{"formula": "monoclinic HfO2", "sg": "P21/c", "case": "Mg on Hf's site next to Ta on Hf's site, charge -1, atom: Ta with 7 O at 1.90 to 2.24 Å, part of the defect", "xc": "r²SCAN", "net Bader charge on Ta in the ground state [e]": 2.92}
{"formula": "distorted cubic TaN(100) without adsorbates", "case": "surface Ta atom (bonded to 5 N, and to Cl and Mo of the adsorbate; 0.4 Å below the adsorbate-free surface's top heavy atom) beside intact adsorbed MoOCl4, coverage 0.65 per nm²", "xc": "r2SCAN on r2SCAN+rVV10 geometries", "remark": "the thin slab distorts; the surface is metastable, as it has a lower form; partly dissociated, with a bond stretched by over 18%; at best metastable, as a reacted form is lower", "Ta Bader charge (ground state) [e]": 1.96, "net Bader charge of the core-ionized tantalum atom, core-hole charge included [e]": 1.47}